Compound & Symmetry & System & Method & Remark & (001) out-of-plane strain [%] \\
\hline
Zr2Al & I4/mcm & +0.5% biaxial strain in the (001) plane & r2SCAN meta-GGA & - & -0.513 \\
NbMnN & I4₁md & under biaxial strain of -1% in the (001) plane & DFT (PBEsol) & - & 1.243 \\
Sr₃HfTiO₇ & I4mm & under biaxial strain of -1.2% in the (001) plane & r2SCAN meta-GGA & - & 0.728 \\
CoIn₃ & P4₂/mnm & under biaxial strain of +0.75% in the (001) plane & DFT (PBEsol) & - & -0.729 \\
TiVO4 & I-4m2 & +0.75% biaxial strain in the (001) plane & DFT-LDA & - & -1.224 \\
HfZrO4 & I41/a & +1% biaxial strain in the (001) plane & r2SCAN meta-GGA & - & -0.398 \\
CuSn₃O₄ & P4mm & under biaxial strain of +1% in the (001) plane & rev-vdW-DF2 & - & -1.187 \\
Fe₂SSe & P4/nmm & under biaxial strain of -3% in the (001) plane & rev-vdW-DF2 & doubtful & 2.893 \\